Calculated properties

[revTPSS] molybdenum tetraboride (#71) (remark: doubtful: it includes the strain energy of another functional's geometry): ΔHf = -0.19 eV atom⁻¹